Computed values

PBEsol ΔSCF on r2SCAN+rVV10 geometries predicts that a Ga atom (in C2H6Ga; bonded to 2 C, and to 2 O of the surface) of the adsorbed product of the step O-H* + GaMe3 → O-GaMe2* + CH4 on dimerized Si(100) (2×1) fully covered by OH/H pairs, one per dimer, with the OH groups in line along one side of the row (adsorbate coverage of 0.85 per nm²) (remark: its lab check passed, but had no case like this; the surface is metastable, as it has a lower form; its calibration, in a metal, may not carry over; the product may have lower forms) has a core-level Ga 2p3/2 binding energy (from the vacuum level of the adsorbate-free surface, calibrated to one measured line) of 1121.71 eV.
PBEsol ΔSCF on r2SCAN+rVV10 geometries predicts that a surface Ga atom (bonded to 3 As, and to C of the adsorbate; 0.1 Å below the adsorbate-free surface's top heavy atom) beside reacted GaEt3 (split into C4H10Ga (on As) and C2H5 (on Ga)) on bare GaAs(110) (coverage 0.74 per nm²) (remark: its lab check passed, but had no case like this; its calibration, in a metal, may not carry over; other products may be lower) has a core-level Ga 2p3/2 binding energy (from the vacuum level of the adsorbate-free surface, calibrated to one measured line) of 1121.29 eV.
PBEsol ΔSCF on r2SCAN+rVV10 geometries gives a surface Ga atom (bonded to 3 N, and to N of the adsorbate; 1.8 Å below the adsorbate-free surface's top heavy atom) beside the adsorbed product of the step NH2* + N2H4 → NHNH2* + NH3 on GaN(10-10) with one NH2 adsorbed at each top-layer Ga site and one H at each top-layer N site (adsorbate coverage of 1.01 per nm²) (remark: its lab check passed, but had no case like this; its calibration, in a metal, may not carry over; the product may have lower forms) a core-level Ga 2p3/2 binding energy (from the vacuum level of the adsorbate-free surface, calibrated to one measured line) of 1120.93 eV.
r2SCAN ΔSCF on r2SCAN+rVV10 geometries gives a surface Ga atom (bonded to 3 O, and to F of the adsorbate; 0.1 Å below the adsorbate-free surface's top heavy atom; Ga-O 1.80 to 1.88 Å, Ga-adsorbate F 1.89 Å) beside reacted HF (split into F (on Ga) and H (on O)) on clean (010) surface of β-Ga2O3 (adsorbate coverage of 0.73 per nm²) (remark: its lab check passed, but had no case like this; the surface is metastable, as it has a lower form; its calibration, in a metal, may not carry over; other products may be lower) a core-level Ga 2p3/2 binding energy (from the vacuum level of the adsorbate-free surface, calibrated to one measured line) of 1124.18 eV.